Computed values

Formula	Space group	Case	Functional	Work function [eV]
Ti3Ni4Zn	R-3m	(0001) surface, no spin	DFT (r2SCAN)	4.6